CdHg2S2Se (No. 36) by PET-OMat-S (machine-learned potential) -> ΔHf -0.30 eV atom⁻¹
Nb3SnO8 (No. 3) by PBEsol+DMFT -> largest lasting magnetic moment of any d shell in the paramagnetic regime 0.494 μ_B, maximum short-time (τ = 0) d-shell moment 1.445 μ_B, QP mass enhancement 1.497
YPd (No. 63) by r²SCAN -> ΔHf -0.95 eV atom⁻¹; vs lab value: YPd (phase not stated): formation enthalpy = -190 kJ/mol (298 K, high temperature calorimetry)
Ti2NbCo6Ni3 (No. 160) by SCAN -> theoretical Eg 0.00 eV
Pt2S2SeTe (P21/m) by optB88-vdW (remark: doubtful: it includes the strain energy of another functional's geometry) -> ΔHf -0.39 eV atom⁻¹
Zr2PtCo (No. 11) by r²SCAN -> atomic volume 17.7 Å³/atom
Ca4MgCdP2As2 (No. 8), +1% isotropic strain within the (001) plane by SCAN -> theoretical smallest direct gap 1.721 eV
FeRh2S4 (P-1), +2% uniaxial strain along [001] by HSE06 (remark: doubtful: the result may owe much to the strain of another method's geometry) -> electronic DOS in a window of about ±0.4 eV centered on the Fermi energy 0.090 states/eV per atom, maximum local spin moment 1.769 μ_B
PtPd3Ge4 (Pm) by LDA (remark: doubtful: it includes the strain energy of another functional's geometry) -> ΔHf -0.52 eV atom⁻¹
C10H8N2S (No. 2), P = 1.5 GPa by HSE06+D3(BJ) -> theoretical smallest direct gap 4.130 eV, reciprocal of the direction-averaged inverse hole effective mass 2.663 m0
CdZn3Se4 (I-42m) by PBEsol -> G_VRH 24.46 GPa, E_VRH 64.82 GPa, elastic tensor component C11 82.07 GPa, elastic tensor component C12 51.87 GPa, elastic tensor component C13 51.77 GPa
TiCoAl (No. 189) by PBEsol+DMFT -> theoretical Eg 0.00 eV